Simulation summary

Compound & System & Theory & Remark & Aluminum-27 A-tensor principal value closest to zero [MHz] & Principal ²⁷Al hyperfine coupling of second-largest magnitude [MHz] & Aluminum-27 A-tensor principal value with the largest magnitude [MHz] \\
\hline
α-Al$_{2}$O$_{3}$ & substitutional Nb impurity at the Al site, charge -1, spin 3/2, about C3 symmetry, nucleus: Al with 6 O at 1.79 to 2.01 Å, 3.24 Å from the atom with the most spin, mean of 3 alike & HSE06 hybrid DFT & the isotropic part lacks core polarization & 3.78 & 4.27 & 5.53 \\